Relaxed structures from a DFT study of these cases:
- a Ga vacancy with added H near the interface of amorphous SiO2 on β-Ga2O3(-201)
- a Ga vacancy near the interface of amorphous SiO2 on β-Ga2O3(-201)

They can include metastable forms and reference structures, such as a clean host or a free molecule. Learned potentials proposed many of the starting structures, and made any amorphous part.

A periodic cell (Ga59HO156Si33, charge -2), relaxed in r2SCAN:
249
Lattice="10.5862 0 0 0.3246 10.5813 0 0 0 27.0751" pbc="T T T"
Ga 4.126 6.874 0.328
Ga 8.02 0.614 0.403
Ga 10.296 2.904 0.675
Ga 1.792 4.785 0.705
O 9.818 1.117 0.831
O 3.549 5.185 0.817
O 5.859 7.202 0.903
O 8.072 9.411 0.9
O 1.474 3.035 1.089
O 8.988 6.549 1.054
O 2.097 0.339 1.217
O 10.784 8.901 1.264
O 6.963 1.67 1.416
O 3.056 8.03 1.387
Ga 6.402 8.864 1.374
O 4.152 2.394 1.474
O 6.327 4.491 1.453
O 5.156 10.137 1.523
O 9.093 3.888 1.568
O 0.857 6.016 1.666
Ga 4.595 4.105 2.223
Ga 0.192 0.087 2.294
Ga 7.472 3.262 2.333
Ga 6.622 6.119 2.329
Ga 9.066 8.477 2.285
Ga 5.344 1.231 2.368
Ga 2.511 2.112 2.409
Ga 1.51 7.56 2.462
Ga 3.564 9.622 2.452
Ga 9.723 5.484 2.559
O 7.245 8.004 2.982
O 0.823 1.553 3.289
O 1.744 9.334 3.332
O 9.557 10.073 3.254
O 3.01 3.704 3.375
O 5.11 5.695 3.372
O 10.084 7.303 3.413
O 3.524 0.762 3.465
O 5.811 2.89 3.465
O 7.982 5.315 3.45
O 6.416 0.085 3.616
O 8.583 2.279 3.628
O 0.195 4.38 3.695
O 4.603 8.53 3.661
O 2.384 6.528 3.767
Ga 8.07 0.62 4.186
Ga 10.267 2.699 4.215
Ga 1.892 4.826 4.264
Ga 4.098 6.877 4.3
Ga 6.249 9.043 4.3
Ga 3.442 0.951 5.33
Ga 5.612 3.108 5.289
Ga 7.793 5.258 5.317
Ga 9.964 7.354 5.305
Ga 1.573 9.448 5.256
O 5.139 1.413 5.848
O 7.317 3.566 5.831
O 9.506 5.66 5.838
O 1.079 7.775 5.81
O 3.266 9.838 5.828
O 0.067 0.087 5.957
O 7.913 0.75 6.039
O 2.28 2.179 6.037
O 6.589 6.454 6
O 8.728 8.543 5.95
O 10.122 2.846 6.06
O 4.449 4.295 6.062
O 1.722 4.938 6.102
O 3.882 7.046 6.123
O 6.035 9.179 6.099
Ga 9.405 10.078 7.031
Ga 6.121 0.391 7.143
Ga 0.722 1.598 7.075
Ga 8.315 2.505 7.095
Ga 2.92 3.695 7.14
Ga 10.52 4.579 7.121
Ga 5.076 5.813 7.149
Ga 2.113 6.684 7.111
Ga 7.219 7.942 7.139
Ga 4.269 8.809 7.163
O 9.526 1.254 8.061
O 1.14 3.333 8.128
O 8.958 4.005 8.126
O 0.548 6.121 8.073
O 5.487 7.561 8.13
O 2.696 8.229 8.09
O 7.649 9.709 8.055
O 4.88 10.381 8.102
O 6.792 1.914 8.158
O 3.318 5.442 8.157
O 10.46 8.972 8.151
O 1.744 0.503 8.256
O 3.964 2.61 8.328
O 6.124 4.722 8.301
O 8.285 6.809 8.261
Ga 9.96 7.32 8.825
Ga 1.53 9.424 8.848
Ga 3.4 0.963 8.969
Ga 5.616 3.085 9.016
Ga 7.786 5.179 8.983
Ga 9.379 1.343 9.923
Ga 1.013 3.442 10.024
Ga 7.446 9.832 9.954
Ga 3.216 5.56 10.05
Ga 5.413 7.694 10.057
O 9.201 10.234 10.331
O 0.459 1.778 10.53
O 7.098 8.137 10.46
O 2.698 3.876 10.569
O 4.925 5.994 10.566
O 10.047 7.446 10.601
O 4.201 8.907 10.66
O 1.393 9.5 10.662
O 5.998 0.399 10.804
O 3.171 1.133 10.765
O 10.386 4.597 10.793
O 7.543 4.875 10.752
O 2.08 6.741 10.845
O 5.487 3.175 10.852
O 8.332 2.232 11.24
Ga 10.267 9.133 11.522
Ga 0.36 6.21 11.724
H 8.07 8.194 11.691
Ga 2.718 8.348 11.754
Ga 1.506 0.681 11.876
Ga 8.845 4.167 11.893
Ga 5.905 4.92 11.85
Ga 4.672 10.427 11.933
Ga 6.415 1.843 12.023
Ga 3.621 2.791 11.962
O 8.634 8.652 12.397
O 10.384 0.139 12.598
O 2.948 9.991 12.688
O 4.749 1.531 12.814
O 4.247 4.406 12.816
O 9.141 5.806 12.812
O 0.729 7.899 12.798
Ga 9.123 1.383 12.86
O 1.958 2.307 12.873
O 1.413 5.145 12.986
O 6.547 6.271 13.014
O 3.718 7.276 13.025
O 5.682 9.328 13.116
O 6.91 3.536 13.167
O 9.704 3.064 13.28
O 7.495 0.72 13.367
Ga 3.104 5.658 13.462
Ga 7.447 9.505 13.526
Ga 0.846 3.518 13.685
Ga 5.444 7.598 13.782
Si 8.177 6.517 14.024
Si 0.411 7.857 14.406
O 7.313 7.93 14.532
Si 6.946 3.856 14.792
O 9.582 7.226 14.778
O 0.767 9.349 14.941
O 7.783 5.222 15.037
O 1.512 6.864 15.071
O 0.737 4.119 15.426
O 5.46 3.971 15.509
O 4.776 7.257 15.461
O 9.199 0.382 15.649
O 7.608 2.559 15.554
O 3.09 5.178 15.633
Si 1.438 5.474 15.893
Si 0.433 10.424 16.071
O 1.099 1.133 16.273
Si 8.053 1.274 16.392
O 3.189 2.803 16.433
Si 4.124 4.121 16.372
Si 4.799 8.061 16.798
O 6.796 0.382 16.926
O 3.861 9.413 16.87
O 6.319 8.506 17.218
Si 2.048 2.022 17.266
O 0.881 5.87 17.351
O 0.487 9.572 17.441
O 8.854 1.711 17.731
O 4.422 4.601 17.914
Si 6.691 9.835 18.032
O 4.186 7.188 18.051
O 2.926 1.084 18.234
O 8.048 4.15 18.186
O 1.212 2.959 18.311
Si 3.756 10.154 18.313
Si 10.717 6.266 18.716
O 9.094 6.447 18.699
Si 4.816 5.917 18.796
O 6.42 6.133 18.808
Si 8.396 2.733 18.863
Si 0.971 9.204 18.928
O 5.307 10.2 18.864
Si 7.852 5.483 19.083
O 7.936 9.567 19.056
O 2.551 9.455 19.178
O 0.726 7.649 19.262
O 7.027 2.214 19.583
Si 0.559 3.462 19.71
O 0.475 5.074 19.745
O 10.532 10.084 19.848
O 9.653 2.847 19.874
O 4.276 5.874 20.331
Si 8.982 9.815 20.271
O 7.856 5.005 20.638
O 1.354 3.08 21.049
O 8.129 0.488 21.127
Si 6.946 1.569 21.074
O 5.515 0.863 21.339
O 9.064 8.574 21.321
O 3.321 10.28 21.718
Si 4.375 5.588 21.932
Si 7.286 4.372 22.016
O 3.528 2.313 22.083
O 7.326 2.754 22.101
Si 4.123 0.833 22.157
O 5.717 4.721 22.186
Si 2.318 3.343 22.308
O 3.012 4.802 22.349
O 0.872 8.796 22.525
Si 9.809 8.677 22.763
Si 2.155 9.783 22.801
O 4.508 6.878 22.911
O 8.26 4.945 23.165
O 1.178 0.595 23.262
O 9.28 10.03 23.502
O 9.314 7.367 23.581
O 4.466 0.588 23.719
O 1.491 3.088 23.706
O 3.046 9.198 24.012
Si 8.271 6.236 24.14
O 6.732 6.657 24.264
Si 0.948 1.714 24.385
Si 5.224 7.214 24.361
O 5.542 8.809 24.534
Si 4.388 9.906 24.628
O 9.96 1.606 24.754
Si 9.014 0.257 24.904
O 8.732 5.802 25.607
O 4.294 6.763 25.585
O 7.702 0.746 25.673
O 1.73 1.4 25.78
O 9.94 9.697 25.901
O 4.105 10.417 26.135
O 0.237 7.235 26.292
O 1.812 9.37 26.322
Si 2.285 0.149 26.674
O 0.15 4.643 26.707
Si 0.382 8.78 26.698
Si 9.807 6.04 26.775

A periodic cell (Ga59HO156Si33, charge -1, net moment 1 μB), relaxed in r2SCAN:
249
Lattice="10.5862 0 0 0.3246 10.5813 0 0 0 27.0751" pbc="T T T"
Ga 4.129 6.86 0.321
Ga 8.026 0.601 0.398
Ga 10.301 2.893 0.662
Ga 1.795 4.774 0.698
O 9.821 1.109 0.839
O 3.552 5.176 0.831
O 5.86 7.188 0.907
O 8.08 9.4 0.906
O 1.473 3.03 1.103
O 8.994 6.534 1.056
O 2.101 0.33 1.223
O 10.79 8.887 1.27
O 6.973 1.653 1.426
O 3.065 8.015 1.394
Ga 6.408 8.851 1.358
O 4.157 2.384 1.481
O 6.331 4.48 1.462
O 5.165 10.124 1.53
O 9.105 3.868 1.582
O 0.869 5.995 1.685
Ga 4.597 4.096 2.224
Ga 0.197 0.078 2.289
Ga 7.478 3.248 2.329
Ga 6.623 6.11 2.33
Ga 9.072 8.466 2.286
Ga 5.35 1.22 2.365
Ga 2.515 2.101 2.41
Ga 3.566 9.612 2.443
Ga 1.517 7.55 2.456
Ga 9.733 5.47 2.551
O 7.244 7.997 2.987
O 0.83 1.537 3.301
O 1.748 9.321 3.337
O 9.564 10.062 3.261
O 3.018 3.689 3.39
O 5.119 5.684 3.389
O 10.085 7.291 3.419
O 3.529 0.749 3.469
O 5.817 2.88 3.471
O 7.989 5.311 3.451
O 6.412 0.086 3.635
O 8.578 2.276 3.652
O 0.188 4.379 3.722
O 4.594 8.53 3.676
O 2.379 6.529 3.788
Ga 8.075 0.607 4.181
Ga 10.272 2.687 4.207
Ga 1.895 4.818 4.256
Ga 4.098 6.871 4.297
Ga 6.245 9.038 4.29
Ga 1.584 9.429 5.249
Ga 3.454 0.933 5.326
Ga 5.623 3.092 5.287
Ga 7.801 5.242 5.301
Ga 9.971 7.336 5.3
O 1.077 7.766 5.837
O 3.268 9.829 5.848
O 5.143 1.405 5.871
O 7.321 3.561 5.856
O 9.503 5.652 5.867
O 0.083 0.065 5.975
O 7.924 0.731 6.047
O 6.607 6.429 6.029
O 8.743 8.534 5.959
O 2.299 2.159 6.061
O 10.136 2.824 6.065
O 4.467 4.274 6.085
O 1.736 4.92 6.107
O 3.894 7.033 6.133
O 6.04 9.165 6.101
Ga 9.421 10.059 7.029
Ga 6.13 0.376 7.149
Ga 0.739 1.573 7.075
Ga 8.335 2.467 7.073
Ga 2.937 3.675 7.143
Ga 10.551 4.553 7.101
Ga 5.079 5.804 7.143
Ga 2.123 6.668 7.11
Ga 7.226 7.946 7.121
Ga 4.275 8.798 7.169
O 9.535 1.232 8.073
O 1.153 3.314 8.141
O 8.984 3.965 8.136
O 0.564 6.091 8.085
O 2.706 8.208 8.104
O 7.652 9.691 8.074
O 4.89 10.365 8.118
O 6.814 1.897 8.166
O 3.329 5.423 8.169
O 5.502 7.548 8.156
O 10.46 8.973 8.187
O 1.752 0.493 8.278
O 6.126 4.717 8.32
O 8.299 6.839 8.26
O 3.974 2.604 8.367
Ga 7.81 5.178 8.833
Ga 9.992 7.306 8.817
Ga 1.546 9.41 8.851
Ga 3.411 0.947 8.977
Ga 5.637 3.065 9.008
Ga 9.372 1.339 9.926
Ga 1.016 3.409 10.027
Ga 7.437 9.802 9.967
Ga 3.212 5.532 10.053
Ga 5.399 7.677 10.074
O 9.165 10.247 10.391
O 0.452 1.75 10.548
O 7.113 8.101 10.506
O 2.7 3.846 10.598
O 4.915 5.973 10.597
O 10.015 7.387 10.605
O 7.665 5.175 10.722
O 4.184 8.888 10.662
O 1.368 9.465 10.667
O 5.979 0.395 10.785
O 3.151 1.119 10.776
O 5.654 3.254 10.844
O 10.385 4.542 10.834
O 2.066 6.713 10.837
H 7.898 6.083 11.021
O 8.342 2.295 11.236
Ga 10.235 9.087 11.511
Ga 0.381 6.171 11.717
Ga 2.699 8.324 11.757
Ga 1.469 0.638 11.877
Ga 5.776 4.889 11.948
Ga 4.639 10.431 11.914
Ga 6.406 1.846 11.997
Ga 3.523 2.769 12.033
Ga 8.872 4.093 11.961
O 8.623 8.58 12.419
O 10.361 0.097 12.604
O 2.93 9.971 12.687
O 4.736 1.553 12.782
O 9.1 5.769 12.806
O 0.719 7.875 12.788
Ga 9.116 1.34 12.897
O 1.908 2.26 12.917
O 4.172 4.376 12.869
O 1.391 5.108 13.003
O 6.507 6.263 12.994
O 3.691 7.244 13.022
O 5.635 9.328 13.097
O 6.913 3.57 13.159
O 7.457 0.714 13.308
O 9.691 3.011 13.349
Ga 7.401 9.491 13.447
Ga 3.053 5.662 13.558
Ga 0.829 3.493 13.742
Ga 5.407 7.602 13.779
Si 8.151 6.523 14.009
Si 0.402 7.861 14.398
O 7.282 7.934 14.497
O 9.555 7.248 14.733
Si 6.938 3.865 14.804
O 0.763 9.344 14.939
O 7.763 5.241 15.037
O 1.484 6.842 15.057
O 7.59 2.552 15.532
O 5.445 3.98 15.497
O 0.711 4.118 15.465
O 4.761 7.25 15.456
O 9.198 0.398 15.617
O 3.069 5.181 15.631
Si 1.413 5.475 15.924
Si 0.425 10.424 16.072
O 1.095 1.129 16.276
Si 8.049 1.273 16.386
O 3.171 2.808 16.414
Si 4.113 4.119 16.378
Si 4.793 8.058 16.797
O 6.8 0.373 16.914
O 3.856 9.409 16.859
O 6.318 8.5 17.198
Si 2.045 2.021 17.27
O 0.868 5.9 17.366
O 0.46 9.564 17.435
O 8.856 1.722 17.712
O 4.407 4.602 17.91
O 4.178 7.184 18.044
Si 6.692 9.824 18.024
O 2.947 1.091 18.22
O 8.039 4.149 18.18
O 1.215 2.96 18.315
Si 3.755 10.152 18.304
Si 10.704 6.276 18.744
O 9.082 6.445 18.71
Si 4.806 5.917 18.802
O 6.41 6.129 18.799
Si 8.392 2.731 18.858
Si 0.955 9.213 18.928
O 5.306 10.186 18.851
O 7.936 9.558 19.047
Si 7.84 5.477 19.087
O 2.537 9.467 19.158
O 0.714 7.661 19.278
O 7.026 2.2 19.57
Si 0.556 3.46 19.717
O 0.475 5.073 19.75
O 10.519 10.099 19.841
O 9.65 2.844 19.865
O 4.266 5.873 20.332
Si 8.973 9.81 20.272
O 7.84 4.995 20.636
O 8.109 0.476 21.128
Si 6.931 1.561 21.065
O 1.345 3.074 21.056
O 5.496 0.861 21.319
O 9.066 8.567 21.315
O 3.31 10.275 21.717
Si 4.364 5.584 21.936
Si 7.272 4.363 22.017
O 3.518 2.308 22.091
O 7.31 2.746 22.092
Si 4.114 0.828 22.154
O 5.705 4.716 22.185
Si 2.31 3.339 22.316
O 3 4.799 22.35
O 0.87 8.789 22.526
Si 9.807 8.667 22.76
Si 2.15 9.776 22.805
O 4.5 6.875 22.913
O 8.251 4.934 23.161
O 1.172 0.586 23.272
O 9.278 10.018 23.502
O 9.31 7.356 23.576
O 4.472 0.575 23.712
O 1.482 3.083 23.713
O 3.044 9.194 24.016
Si 8.265 6.227 24.133
O 6.728 6.649 24.265
Si 0.94 1.708 24.39
Si 5.22 7.206 24.362
O 5.537 8.798 24.552
Si 4.388 9.902 24.628
O 9.951 1.6 24.76
Si 9.011 0.245 24.902
O 8.73 5.792 25.602
O 4.29 6.744 25.585
O 7.698 0.729 25.676
O 1.715 1.397 25.792
O 9.943 9.69 25.906
O 4.104 10.423 26.134
O 0.242 7.224 26.299
O 1.817 9.36 26.334
Si 2.283 0.146 26.674
O 0.15 4.632 26.711
Si 0.385 8.77 26.698
Si 9.804 6.031 26.766

A periodic cell (Ga59HO156Si33, charge -1, net moment 1 μB), relaxed in r2SCAN:
249
Lattice="10.5862 0 0 0.3246 10.5813 0 0 0 27.0751" pbc="T T T"
Ga 4.125 6.871 0.32
Ga 8.021 0.614 0.396
Ga 10.294 2.907 0.663
Ga 1.79 4.785 0.697
O 9.816 1.121 0.836
O 3.547 5.186 0.823
O 5.856 7.198 0.903
O 8.074 9.412 0.899
O 1.468 3.039 1.096
O 8.988 6.551 1.058
O 2.097 0.339 1.221
O 10.787 8.9 1.268
O 6.966 1.665 1.42
O 3.059 8.026 1.39
Ga 6.404 8.861 1.356
O 4.149 2.395 1.476
O 6.325 4.492 1.457
O 5.159 10.134 1.526
O 9.096 3.885 1.575
O 0.86 6.008 1.675
Ga 4.59 4.107 2.22
Ga 0.189 0.09 2.289
Ga 7.471 3.261 2.325
Ga 6.618 6.12 2.331
Ga 9.066 8.476 2.281
Ga 5.344 1.23 2.36
Ga 2.508 2.113 2.407
Ga 3.561 9.622 2.441
Ga 1.51 7.56 2.453
Ga 9.724 5.482 2.553
O 7.239 8.007 2.982
O 0.821 1.55 3.297
O 1.743 9.333 3.333
O 9.555 10.073 3.257
O 3.011 3.701 3.384
O 5.11 5.694 3.381
O 10.082 7.303 3.415
O 3.52 0.76 3.463
O 5.81 2.889 3.464
O 7.982 5.32 3.453
O 6.405 0.095 3.629
O 8.573 2.288 3.642
O 0.185 4.389 3.713
O 4.588 8.539 3.673
O 2.372 6.538 3.781
Ga 8.066 0.622 4.176
Ga 10.264 2.701 4.207
Ga 1.889 4.829 4.257
Ga 4.091 6.88 4.294
Ga 6.24 9.046 4.287
Ga 1.576 9.441 5.242
Ga 3.44 0.947 5.317
Ga 5.613 3.103 5.28
Ga 7.796 5.25 5.31
Ga 9.969 7.345 5.296
O 1.074 7.779 5.832
O 3.259 9.843 5.845
O 5.129 1.416 5.863
O 7.308 3.568 5.851
O 9.5 5.661 5.859
O 0.072 0.078 5.962
O 7.912 0.745 6.039
O 2.281 2.173 6.042
O 6.594 6.441 6.012
O 8.735 8.532 5.959
O 10.12 2.844 6.063
O 4.456 4.285 6.074
O 1.727 4.937 6.106
O 3.885 7.043 6.127
O 6.035 9.172 6.096
Ga 9.409 10.07 7.012
Ga 6.122 0.382 7.129
Ga 0.723 1.592 7.059
Ga 8.317 2.498 7.088
Ga 2.921 3.69 7.128
Ga 10.521 4.573 7.119
Ga 5.082 5.805 7.137
Ga 2.117 6.68 7.108
Ga 7.226 7.932 7.123
Ga 4.271 8.805 7.152
O 9.529 1.248 8.056
O 1.143 3.329 8.129
O 8.959 3.992 8.147
O 0.556 6.111 8.084
O 5.491 7.555 8.133
O 2.706 8.222 8.107
O 7.648 9.702 8.051
O 4.888 10.368 8.119
O 6.796 1.898 8.17
O 3.328 5.44 8.166
O 10.446 8.977 8.169
O 1.734 0.509 8.268
O 3.953 2.612 8.341
O 6.113 4.73 8.331
O 8.275 6.809 8.278
Ga 9.96 7.311 8.81
Ga 1.527 9.421 8.826
Ga 3.398 0.958 8.955
Ga 5.615 3.075 8.999
Ga 7.786 5.172 8.985
Ga 9.383 1.348 9.903
Ga 7.445 9.832 9.926
Ga 1.024 3.433 10.01
Ga 3.234 5.55 10.043
Ga 5.431 7.682 10.033
O 9.188 10.249 10.348
O 0.453 1.782 10.549
O 7.104 8.143 10.475
O 2.7 3.877 10.59
O 4.926 6.009 10.622
O 10.049 7.435 10.595
O 4.24 8.879 10.715
O 1.398 9.49 10.653
O 6.006 0.362 10.845
O 3.178 1.12 10.764
O 5.494 3.167 10.846
O 10.394 4.593 10.782
O 7.547 4.907 10.778
O 2.09 6.731 10.843
O 8.33 2.243 11.228
Ga 10.254 9.127 11.497
H 8.029 8.205 11.649
Ga 0.385 6.201 11.689
Ga 2.697 8.354 11.717
Ga 1.511 0.675 11.873
Ga 8.867 4.146 11.866
Ga 5.921 4.908 11.854
Ga 4.678 10.425 11.929
Ga 6.417 1.848 12.006
Ga 3.628 2.779 11.953
O 8.616 8.626 12.383
O 10.387 0.121 12.591
O 2.957 9.975 12.688
Ga 9.139 1.379 12.834
O 4.758 1.522 12.816
O 4.267 4.407 12.82
O 9.142 5.777 12.827
O 0.696 7.895 12.791
O 1.968 2.297 12.881
O 1.388 5.129 12.984
O 6.573 6.382 13.061
O 3.61 7.26 13.062
O 6.883 3.573 13.162
O 5.703 9.311 13.203
O 9.699 3.057 13.274
O 7.503 0.743 13.353
Ga 3.075 5.598 13.468
Ga 7.476 9.54 13.484
Ga 0.84 3.495 13.691
Ga 5.289 7.605 13.714
Si 8.133 6.45 13.975
Si 0.388 7.9 14.388
O 7.545 7.984 14.642
Si 6.913 3.846 14.799
O 9.512 7.261 14.782
O 0.733 9.373 14.93
O 7.756 5.216 15.036
O 1.394 6.852 15.082
O 0.72 4.109 15.426
O 7.58 2.555 15.543
O 5.429 3.984 15.5
O 4.92 7.263 15.451
O 9.174 0.384 15.645
O 3.07 5.222 15.607
Si 1.406 5.463 15.907
Si 0.408 10.441 16.084
O 1.079 1.141 16.274
Si 8.04 1.284 16.401
O 3.14 2.844 16.404
Si 4.095 4.144 16.368
Si 4.864 8.07 16.799
O 3.911 9.409 16.837
O 6.785 0.398 16.937
O 6.373 8.51 17.235
Si 2.037 2.031 17.263
O 0.882 5.847 17.372
O 0.47 9.559 17.43
O 8.86 1.728 17.72
O 4.394 4.614 17.904
O 4.211 7.187 18.014
Si 6.709 9.849 18.055
O 2.962 1.089 18.178
O 8.054 4.15 18.185
O 1.213 2.949 18.326
Si 3.773 10.155 18.282
Si 10.719 6.261 18.74
O 9.098 6.446 18.703
Si 4.815 5.921 18.796
O 6.421 6.119 18.797
Si 8.399 2.734 18.871
Si 0.974 9.206 18.92
O 5.31 10.191 18.864
Si 7.856 5.479 19.088
O 2.558 9.463 19.131
O 7.958 9.593 19.067
O 0.739 7.65 19.257
O 7.033 2.204 19.582
Si 0.562 3.456 19.729
O 0.478 5.069 19.764
O 10.55 10.095 19.843
O 9.656 2.841 19.879
O 4.268 5.896 20.322
Si 9.002 9.83 20.287
O 7.862 5.002 20.638
O 8.148 0.502 21.14
Si 6.951 1.568 21.081
O 1.358 3.067 21.06
O 5.524 0.852 21.335
O 9.083 8.581 21.321
O 3.325 10.279 21.716
Si 4.372 5.599 21.928
Si 7.284 4.377 22.019
O 3.542 2.313 22.079
O 7.317 2.76 22.102
Si 4.13 0.83 22.157
O 5.716 4.735 22.167
Si 2.33 3.34 22.314
O 3.014 4.803 22.337
O 0.881 8.795 22.53
Si 9.82 8.676 22.77
Si 2.162 9.784 22.806
O 4.503 6.887 22.908
O 8.259 4.947 23.165
O 1.184 0.597 23.265
O 9.289 10.029 23.505
O 9.316 7.367 23.581
O 4.475 0.587 23.718
O 1.506 3.088 23.712
O 3.052 9.202 24.018
Si 8.268 6.239 24.138
O 6.728 6.657 24.255
Si 0.953 1.716 24.387
Si 5.222 7.217 24.36
O 5.545 8.808 24.547
Si 4.395 9.911 24.633
O 9.963 1.612 24.753
Si 9.02 0.262 24.903
O 8.723 5.807 25.608
O 4.291 6.757 25.581
O 7.704 0.749 25.67
O 1.726 1.402 25.788
O 9.945 9.706 25.908
O 4.109 10.425 26.139
O 0.237 7.237 26.296
O 1.818 9.367 26.329
Si 2.286 0.151 26.675
O 0.145 4.644 26.707
Si 0.385 8.782 26.698
Si 9.801 6.044 26.771
